First-principles data

Task: estimate the r²SCAN with semicore states result for an O atom (bonded to 1 In, 1 Ga and 2 Zn at 1.93 to 2.11 Å) in amorphous InGaZnO4 (cooled at 270 K/ps) (defect-free, quenched sample 1) (remark: such values missed their lab check; a learned potential made the glass).
Answer: ¹⁷O NMR quadrupolar coupling parameter C_Q -1.87 MHz